DFT results

formula & theory & remark & result \\
\hline
gas-phase dissociation BMe(OH)2⁺ → B(OH)2⁺ + CH3 & ωB97M-V//ωB97X-D3(BJ) & not checked against measurements & dissociation energy at 0 K 0.69 eV \\
Mo-substitutional Cu in freestanding ML 2H-MoTe2 & HSE06 & such sites, shapes and spins missed their lab check & distance from the Cu atom to its nearest neighbour, Te (charge +2) 2.62 Å; Bader charge of the Cu atom (charge +2) 0.08 e; distance from the Cu atom to its nearest neighbour, Te (charge +1) 2.54 Å; Bader charge of the Cu atom (charge +1) 0.15 e; distance from the Cu atom to its nearest neighbour, Te (charge 0) 2.52 Å; Bader charge of the Cu atom (charge 0) 0.13 e \\